Q: What does HSE06 give for the (110) face of cubic BaMg₃ [Fm-3m, cubic] (16.5 Å film)?
A: The DOS within ~0.2 eV of E_F is 0.634 states/eV per atom.

Q: What does HSE06 give for the (110) surface of Sc2TiAs3 [I4/mmm] (8.0 Å film)?
A: The calculated band-gap energy is 0.00 eV.

Task: estimate the SevenNet-0 (machine-learned potential) result for a neutral Ga vacancy (next to 4 P) in In4Ga2P5As [Pm] (24-atom cell, from the pure elements).
Answer: energy of formation 2.83 eV

Q: What does HLE17 give for TaNbO5 [Cm]?
A: The calculated band-gap energy is 3.02 eV.

In the lab, Ge (Fd-3m) shows a bulk modulus of 77 GPa (298 K).
Task: estimate the PBEsol result for alpha-germanium.
Answer: bulk modulus B_0 68 GPa

Q: What does PBEsol give for the (110) surface of RbPS3 [Immm] (5.4 Å film)?
A: The calculated smallest direct gap is 2.004 eV.

Q: What does r2SCAN give for the Pt_{Sc} defect (site 1 of 2) in orthorhombic scandium(III) sulfide [Fddd, orthorhombic] (1 in 16)?
A: The ΔE_sub is 5.75 eV.

Task: estimate the HSE06 result for the neutral V_{O} defect in monoclinic molybdenum oxytrichloride [P2₁/c, monoclinic] (40-atom cell).
Answer: calculated maximum gap around the Fermi energy 1.867 eV, calculated electronic gap between occupied and empty levels 1.867 eV, total magnetic moment per cell 10 μ_B and max. atomic spin moment m_s 2.115 μ_B

Q: What does PBEsol give for the (100) face of monoclinic Co₅Cr [C2/m, monoclinic] (3.7 Å film) (remark: doubtful)?
A: The net magnetization is 0.98 μB/atom.

Task: estimate the HISS result for rhombohedral La₂MgO₆V [R-3, rhombohedral].
Answer: net magnetization 0.10 μB/atom

Task: estimate the r2SCAN result for the (110) face of monoclinic AsIrTe [P2₁/c, monoclinic] (13.1 Å film) (remark: doubtful).
Answer: work function φ 4.61 eV

Task: estimate the PBEsol result for the (11-20) face of rhombohedral PtTeY₂ [R-3m, rhombohedral] (10.2 Å film).
Answer: work function φ 3.47 eV